DFT results

Q: What does TM give for tetragonal Pt<sub>4</sub>Cd<sub>3</sub>Al (No. 139)?
A: The density of electronic states g(E) within roughly 0.2 eV on either side of the Fermi level is 0.250 states/eV per atom.

Q: What does hybrid DFT (HSE06) give for trigonal Nb<sub>2</sub>Ti<sub>3</sub>S<sub>2</sub>Se<sub>8</sub> (No. 156) (using the Nb<sub>2</sub>Sn<sub>3</sub>S<sub>2</sub>Se<sub>8</sub> cell parameters)?
A: The calculated VBM–CBM gap is 0.00 eV.